With DFT-PBEsol, we obtain for tetragonal Li2V2Os2SnPb in P-4m2 an E_mix (ref. LiVOsSn and LiVOsPb, both F-43m) of 0.114 meV per atom.
With DFT-PBEsol, we obtain for Li4V4Os4Sn3Pb in P-43m an E_mix (ref. LiVOsSn and LiVOsPb, both F-43m) of 0.221 meV per atom.